Q: What does r2SCAN+rVV10 give for a free-standing (210) film of 4 cation layers cut from brookite (Pbca) TiO2 (indexed on a 9.2 × 5.4 × 5.1 Å cell, with 4 HF taken up on each face per 73 Å² cell) (remark: not checked against measurements)?
A: The average Bader charge per cation in cation layer 1 from each surface, both sides averaged is 2.38 e and the average Bader charge per cation in cation layer 2 from each surface, both sides averaged is 2.35 e.

Task: estimate the HSE06 result for B_{Ce} in ceria (CeO2).
Answer: d_min(B–O), q = +1 1.35 Å and off-centre displacement of the B atom at charge +1 1.28 Å

Q: What does r²SCAN give for O_{i} in A-type lanthanum oxide (net spin 0 μB at charge +2 and 1 μB at charge +1, in a metastable form at charge +1) (remark: one charge is never the lowest (negative U); from an extrapolated curve; such values missed their lab check)?
A: The relaxation energy in charge state +2, from the equilibrium geometry of charge state +1 is 2.03 eV and the relaxation energy in charge state +1, from the equilibrium geometry of charge state +2 is 4.03 eV.

Task: estimate the r²SCAN result for a Zn atom (bonded to 4 O; 3.43 Å from the defect) at an O vacancy (charge 0; the missing O was bonded to 3 Ga; nearest metals Ga at 1.4 Å, Ga at 1.7 Å, Ga at 2.4 Å, Zn at 3.4 Å and Zn at 3.7 Å) in amorphous gallium zinc oxide with an atomic Ga:Zn ratio of 1:2 (remark: such values missed their lab check; a learned potential made the glass; includes a lasting rearrangement of the glass).
Answer: nuclear quadrupole coupling constant C_Q of ⁶⁷Zn -17.4 MHz and electric field gradient asymmetry parameter 0.40

Q: What does PBE0-D3(BJ)/SMD//B3LYP-D4 with no outer waters give for the aqueous conversion of [Co(C6H6O7)(H2O)3]⁺ (octahedral, singlet, ligand bound by 1 alcohol OH and 2 carboxyl O, protonated at carboxyl O and coordinated alcohol O) to [Co(C6H7O7)(OH)(H2O)2]⁺ (octahedral, quintet, ligand bound by 1 alcohol OH and 2 carboxyl O, protonated at carboxyl O ×2 and coordinated alcohol O) (balanced by liquid water; ligand, in any protonation state: citrate) (remark: not checked against measurements; a species may have a lower form)?
A: The change in standard Gibbs free energy at 25 °C is 29.0 kJ mol⁻¹.

Task: estimate the r2SCAN-D4//ωB97X-D3(BJ) result for the protonolysis reaction Ti(OH)3Cl(g) + H2O(g) → Ti(OH)4(g) + HCl(g) (remark: the same calculation in ωB97M-V missed its lab check on transition metals' reaction enthalpies).
Answer: H(products) − H(reactants) at 298 K 33.3 kJ mol⁻¹

Q: What does r2SCAN+rVV10 give for a surface Co atom (bonded to 9 Co, and to Br of the adsorbate; level with the adsorbate-free surface's top heavy atom; one of 8 alike) beside reacted SiBr4 (split into BrSi (on Co) and 3 × Br (on Co)) on bare Co(0001) surface (coverage 1.19 per nm²) (remark: other products may be lower)?
A: The shortest Co–Co bond length is 2.41 Å, the maximum Co–Co bond length is 2.49 Å and the d(Co–Br_ads) is 2.45 Å.

Task: estimate the HSE06 on r2SCAN geometries result for heavily doped AlP (F-43m) with 3.12% substitution of Al by Mg ([Mg] = 7.6×10²⁰ cm⁻³) (periodic array of neutral dopants, at the undoped r2SCAN lattice, no spin-orbit coupling) (remark: not checked against measurements).
Answer: energy of the lowest VBM-derived level in the doped crystal relative to the undoped VBM -0.435 eV, spectral weight carried by the lowest component of the split valence band maximum 8 %, doping-induced shift of the second-lowest VBM-derived level 0.107 eV and spectral weight of the second-lowest VBM-derived level 91 %

Q: What does HSE06 give for N on O's site next to interstitial Cu in alpha-Al2O3 [R-3c] (charge -1, spin 1/2, about C1 symmetry, nucleus: N with 4 Al at 1.86 to 2.01 Å and 1 Cu at 1.93 Å, part of the defect, 3.79 Å from the atom with the most spin) (remark: this charge is never the stable one)?
A: The net p-electron spin within the atom's projector augmented-wave sphere is 0.004 electrons.

Q: What does rev-vdW-DF2//r2SCAN+rVV10 give for the reaction O-InMe(dmp)* + H2O → O-In(OH)(dmp)* + CH4 (co-reactant's ligand exchange; following O-H* + InMe2(dmp) → O-InMe(dmp)* + CH4; the grafted In is bonded to two OH of the surface; dmp = 3-dimethylaminopropyl) on hydroxylated (110) face of rutile SnO2 with 4.7 terminal OH and 4.7 bridging OH per nm² (1.29 nm² cell) (remark: not checked against measurements; sensitive to the slab's thickness)?
A: The reactant adsorption energy (negative if bound) is -0.68 eV, the reaction energy ΔE, separated reactants → separated products is -0.85 eV, the ΔE_rxn from the separated reactants to the adsorbed products, prior to desorption is -1.04 eV and the product desorption energy is 0.18 eV.

Task: estimate the r2SCAN+rVV10 result for one H2 molecule in hydrogenated amorphous silicon (a-Si:H) containing 10% hydrogen (H12Si108 supercell) (at one cell's bottleneck, in a ring of 13 Si atoms, centred 1.4 Å from the nearest atom of the undisturbed glass, closest contact H to H 1.62 Å) (remark: not checked against measurements; a learned potential made the glass; for the intact gas, which may also react with the glass).
Answer: gas permeation barrier, taken as the maximum insertion energy along the easiest path through the glass with respect to the free gas 0.87 eV, diffusion activation energy E_D (maximum along the most favourable pathway through the glass, measured from the most stable site) 0.87 eV and zero-point vibrational energy correction to the permeation barrier height 0.09 eV

Q: What does r²SCAN give for wurtzite GaN with 16.7% Ca and 16.7% Si on the cation sublattice ((0001) film at 0% biaxial strain, one quasi-random Ga32Ca8Si8N48 cell, lowest unconstrained path found for polarization reversal in 48 formula units) (remark: not checked against measurements)?
A: The energy barrier to polarisation reversal, ΔE_b is 85.0 meV per formula unit.

Task: estimate the rev-vdW-DF2 result for the reaction Al(EtCp)I2* → Al(EtCp)I* + I* on Al/Ir-terminated IrAl(110) (remark: this method missed its lab check; an adsorbate's ring lies on the surface, and has nearly left its metal; DFT didn't follow the whole path).
Answer: activation energy (E_a) relative to the adsorbed reactant state 0.03 eV

Q: What does harmonic transition-state theory on rev-vdW-DF2 give for the reaction Zr(C2H5)CpCl2* → ZrCpCl2* + C2H5* on Al-terminated D023-ZrAl3(110) (remark: this method missed its lab check on barriers; a bond is so stretched that an adsorbate may be little more than its pieces)?
A: The log10 of the rate constant of the forward reaction in s⁻¹ at 200 °C is 12.4, the log10 of the rate constant of the forward reaction in s⁻¹ at 300 °C is 12.4 and the log10 of the rate constant of the forward reaction in s⁻¹ at 400 °C is 12.5.

Q: What does transition-state theory on RPBE//r2SCAN+rVV10 give for the ligand transfer F* + AlCl(CH3)2 → CH3* + AlFCl(CH3), which hands CH3 to a top In atom (originally bonded to 3 O and 3 F; already with 2 CH3 in place of as many F; already 2.7 Å from its original site) on fluorinated bixbyite In2O3(111), with 3.4 F per nm² (1.78 nm² cell) (remark: r2SCAN+rVV10 missed its lab check on barriers; the barrier may be largely the molecule's release from another site; the reagent may bind far more strongly at the surface's O)?
A: The log10 of the unimolecular rate constant in s⁻¹ at 150 °C, adsorbed state to transition state is -3.6, the log10 of the unimolecular rate constant in s⁻¹ at 250 °C, adsorbed state to transition state is -0.6 and the log10 of the unimolecular rate constant in s⁻¹ at 350 °C, adsorbed state to transition state is 1.4.

Q: What does ωB97M-V//ωB97X-D3(BJ) give for an intermediate in the gas-phase ligand metathesis NbI5 + BCl3 → NbClI4 + BCl2I (singlet, with both the old and the new bonds) (remark: not checked against measurements)?
A: The H(298 K) − ΣH(free reactants, 298 K) is 8.5 kJ mol⁻¹.